Calculated properties

r²SCAN gives Cr on Hf's site in HfZrO4 [Pc] (net spin 1 μB at charge +1 and 2 μB at charge 0) a configuration coordinate displacement ΔQ for the +1/0 transition of 2.81 amu^½ Å and a largest atomic displacement between the +1 and 0 charge states of 0.26 angstrom.

HISS gives the complex formed by a Zn-on-Ga antisite defect and a Ga-site vacancy in InGaZnO$_4$ [No. 10] (cation-ordered structure, total magnetic moment 3 μB for q = +1 and 2 μB for q = 0, metastable configuration at q = +1) (remark: the same atoms are lower as another defect) a configuration coordinate displacement ΔQ for the +1/0 transition of 4.22 amu^½ Å and a largest atomic displacement between the +1 and 0 charge states of 0.31 angstrom.

r²SCAN predicts that interstitial F next to interstitial H in wurtzite GaN [P63mc] (net spin 0 μB at charge +2 and 1 μB at charge +1) (remark: the same atoms are lower as another defect; it has rearranged away from the named sites) has a configuration coordinate displacement ΔQ for the +2/+1 transition of 7.96 amu^½ Å and a largest atomic displacement between the +2 and +1 charge states of 1.01 angstrom.

DD-r²SCAN gives the complex formed by a Si-on-C antisite defect and a C-site vacancy in 4H-SiC [No. 186] (on two quasi-cubic C lattice sites, total spin moment 0 μB in the +2 charge state and 1 μB in the +1 charge state) a configuration coordinate displacement ΔQ for the +2/+1 transition of 1.77 amu^½ Å and a largest atomic displacement between the +2 and +1 charge states of 0.23 angstrom.

HSE06 gives C on the O site in m-ZrO$_2$ (3-coordinate O site, mean O–Zr bond length 2.09 Å, spin-only moments 1 μB (charge +3) and 2 μB (charge +2)) (remark: it has rearranged away from the named sites; one charge is never the lowest (negative U); the spin is unsure) a configuration coordinate displacement ΔQ for the +3/+2 transition of 5.92 amu^½ Å and a largest atomic displacement between the +3 and +2 charge states of 1.03 angstrom.

HSE06 gives Fe on the Ge site in rutile GeO$_2$ [No. 136] (net spin moment: 4 μB for charge 0, 5 μB for charge -1, metastable defect configuration for charge 0) a configuration coordinate displacement ΔQ for the 0/-1 transition of 1.24 amu^½ Å and a largest atomic displacement between the 0 and -1 charge states of 0.10 angstrom.

HSE06 predicts that Au on Ga's site in zinc-blende GaAs [F-43m] (net spin 2 μB at charge 0 and 1 μB at charge -1) (remark: the spin is unsure) has a configuration coordinate displacement ΔQ for the 0/-1 transition of 2.61 amu^½ Å and a largest atomic displacement between the 0 and -1 charge states of 0.09 angstrom.

HISS predicts that Si on Y's site in cubic Y2O3 [Ia-3] (on the Y site with 6 O neighbours at a mean 2.28 Å, net spin 0 μB at charge +1 and 1 μB at charge 0) (remark: one charge is never the lowest (negative U)) has a configuration coordinate displacement ΔQ for the +1/0 transition of 2.62 amu^½ Å and a largest atomic displacement between the +1 and 0 charge states of 0.15 angstrom.

HISS gives substitutional Se in cubic diamond (C) (net magnetization 0 μB (q = +2), 1 μB (q = +1)) a configuration coordinate displacement ΔQ for the +2/+1 transition of 1.58 amu^½ Å and a largest atomic displacement between the +2 and +1 charge states of 0.16 angstrom.

HSE06 predicts that a native O interstitial in hexagonal La$_2$O$_3$ [No. 164] (net magnetization 1 μB (q = +1), 0 μB (q = 0)) (remark: one charge is never the lowest (negative U)) has a configuration coordinate displacement ΔQ for the +1/0 transition of 3.69 amu^½ Å and a largest atomic displacement between the +1 and 0 charge states of 0.17 angstrom.

HSE06 predicts that a native Al interstitial in w-AlN (net magnetization 0 μB (q = +1), 1 μB (q = 0)) has a configuration coordinate displacement ΔQ for the +1/0 transition of 2.41 amu^½ Å and a largest atomic displacement between the +1 and 0 charge states of 0.33 angstrom.

HISS predicts that C on the N site in BN [No. 216] (net magnetization 1 μB (q = 0), 0 μB (q = -1)) has a configuration coordinate displacement ΔQ for the 0/-1 transition of 0.68 amu^½ Å and a largest atomic displacement between the 0 and -1 charge states of 0.13 angstrom.

r²SCAN predicts that an Al-site vacancy in rhombohedral LaAlO$_3$ [No. 167] (net spin moment: 2 μB for charge +1, 1 μB for charge 0, metastable defect configuration for charge 0) (remark: the same atoms are lower as another defect) has a configuration coordinate displacement ΔQ for the +1/0 transition of 2.99 amu^½ Å and a largest atomic displacement between the +1 and 0 charge states of 0.22 angstrom.

HISS gives Se on O's site in bixbyite In2O3 [Ia-3] (net spin 1 μB at charge +1 and 0 μB at charge 0) (remark: one charge is never the lowest (negative U)) a configuration coordinate displacement ΔQ for the +1/0 transition of 4.96 amu^½ Å and a largest atomic displacement between the +1 and 0 charge states of 0.39 angstrom.

DD-r²SCAN predicts that the complex formed by substitutional Al and a C interstitial defect in diamond cubic Si (net spin moment: 0 μB for charge +1, 1 μB for charge 0, metastable defect configuration for charge +1) (remark: the same atoms are lower as another defect; one charge would lose its carrier to a band) has a configuration coordinate displacement ΔQ for the +1/0 transition of 1.20 amu^½ Å and a largest atomic displacement between the +1 and 0 charge states of 0.14 angstrom.

r²SCAN gives O on F's site in CaF2 [Fm-3m] (net spin 1 μB at charge +2 and 0 μB at charge +1) (remark: one charge would lose its carrier to a band) a configuration coordinate displacement ΔQ for the +2/+1 transition of 4.00 amu^½ Å and a largest atomic displacement between the +2 and +1 charge states of 0.38 angstrom.

DD-r²SCAN predicts that a Fe interstitial defect in alpha-Al$_2$O$_3$ (net magnetization 3 μB (q = +1), 2 μB (q = 0)) has a configuration coordinate displacement ΔQ for the +1/0 transition of 1.18 amu^½ Å and a largest atomic displacement between the +1 and 0 charge states of 0.08 angstrom.

HISS predicts that the complex formed by In on the Hf site and Nb on the Hf site in monoclinic HfO$_2$ [No. 14] (net magnetization 1 μB (q = +1), 0 μB (q = 0)) has a configuration coordinate displacement ΔQ for the +1/0 transition of 3.45 amu^½ Å and a largest atomic displacement between the +1 and 0 charge states of 0.18 angstrom.

DD-r²SCAN gives Tc on the Si site in beta-Si$_3$N$_4$ (net magnetization 0 μB (q = -1), 1 μB (q = -2)) a configuration coordinate displacement ΔQ for the -1/-2 transition of 2.15 amu^½ Å and a largest atomic displacement between the -1 and -2 charge states of 0.21 angstrom.

HSE06 predicts that substitutional zinc (Zn_Al) near the interface in an amorphous Al$_2$O$_3$-on-In$_3$GaZn$_2$O$_8$ stack, both layers amorphous (interface 1, depth 0.3 Å into a-In$_3$GaZn$_2$O$_8$, 5 oxygen neighbors) (remark: one site in one model; involves a charge at which the stack's own anions bond to each other; not converged with the cell's size; this method missed its lab check; includes rebonding) has a configuration coordinate displacement ΔQ for the +1/-1 transition of 16.7 amu^½ Å.

HSE06 predicts that Co on the Ti site in anatase TiO$_2$ [No. 141] (net spin moment: 3 μB for charge +2, 2 μB for charge +1, metastable defect configuration for charge +1) (remark: the same atoms are lower as another defect; the spin is unsure) has a configuration coordinate displacement ΔQ for the +2/+1 transition of 1.69 amu^½ Å and a largest atomic displacement between the +2 and +1 charge states of 0.10 angstrom.

HISS gives S on O's site next to Sn on Si's site in α-quartz SiO2 [P3221] (net spin 1 μB at charge +3 and 0 μB at charge +2, in a metastable form at charge +2) (remark: it has rearranged away from the named sites; one charge is never the lowest (negative U); an unsure charge correction) a configuration coordinate displacement ΔQ for the +3/+2 transition of 5.11 amu^½ Å and a largest atomic displacement between the +3 and +2 charge states of 0.31 angstrom.

HSE06 gives interstitial H atom in the vicinity of the a-HfO$_2$/a-Al$_2$O$_3$ interface (1.1 Å inside a-Al$_2$O$_3$ from interface 1, coordinated by 1 O (q = +1) or by 1 Al and 1 Hf (q = -1)) (remark: one site in one model; its depth differs with its charge; this method missed its lab check; includes rebonding) a configuration coordinate displacement ΔQ for the +1/-1 transition of 19.6 amu^½ Å.

HSE06 gives Na on the Mg site in rock-salt MgO (net magnetization 1 μB (q = 0), 0 μB (q = -1)) a configuration coordinate displacement ΔQ for the 0/-1 transition of 1.18 amu^½ Å and a largest atomic displacement between the 0 and -1 charge states of 0.11 angstrom.